Compound	Theory	Remark	Result
N on O's site in amorphous InGaZnO4 of low density (4.75 g/cm³)	HSE06 (relaxed in HSE06)	a learned potential made the glass; not checked against measurements, and a related check on crystals missed	σ(ΔE_rxn) over sites for filling V_O from ½N2 (q = 0 → -1, E_F = E_C) 0.63 eV
one F atom replacing one O atom in amorphous In-Ga oxide (In:Ga atomic ratio 3:1)	DFT-r2SCAN	a learned potential made the glass; not checked against measurements	σ(ΔE_rxn) over sites for filling V_O from ½F2 (q = +2 → +1, E_F = E_C) 0.43 eV
chlorine incorporated in place of oxygen in an amorphous oxide of In, Ga and Zn in the atomic ratio 3:2:1	DD-PBE0	a learned potential made the glass; not checked against measurements	σ(ΔE_rxn) over sites for filling V_O from ½Cl2 (q = 0 → +1, E_F = E_C) 0.70 eV; σ(ΔE_rxn) over sites for filling V_O from ½Cl2 (q = +2 → +1, E_F = E_C) 0.60 eV
F on O's site in amorphous In-Ga-Zn oxide (In:Ga:Zn = 5:1:3)	HSE06 (relaxed in HSE06)	a learned potential made the glass; not checked against measurements; the sites that gave a value needn't be typical	σ(ΔE_rxn) over sites for filling V_O from ½F2 (q = 0 → +1, E_F = E_C) 0.40 eV; σ(ΔE_rxn) over sites for filling V_O from ½F2 (q = +2 → +1, E_F = E_C) 0.30 eV
nitrogen incorporated in place of oxygen in an amorphous oxide of In, Ga and Zn in the atomic ratio 4:1:1	HISS	a learned potential made the glass; not checked against measurements, and a related check on crystals missed; only 7 of 14 sites gave a value; the sites that gave a value needn't be typical	σ(ΔE_rxn) over sites for filling V_O from ½N2 (q = 0 → -1, E_F = E_C) 0.57 eV
fluorine incorporated in place of oxygen in an amorphous oxide of In, Ga and Zn in the atomic ratio 2:1:2	DD-PBE0	a learned potential made the glass; not checked against measurements; the sites that gave a value needn't be typical	σ(ΔE_rxn) over sites for filling V_O from ½F2 (q = 0 → +1, E_F = E_C) 0.41 eV